First-principles data

amorphous InGaZnO4 (cooled at 270 K/ps), O atom (bonded to 2 Ga and 1 Zn; 3.44 Å from the defect) at an O vacancy holding two H (charge 0; as two H on metals; the missing O was bonded to 2 In, 1 Ga and 1 Zn; nearest metals Ga at 1.8 Å, In at 2.2 Å, In at 2.3 Å, Zn at 2.3 Å and In at 3.6 Å) | HSE06 on r²SCAN geometries (remark: such values missed their lab check; a learned potential made the glass) | ¹⁷O NMR quadrupolar coupling parameter C_Q: 5.56 MHz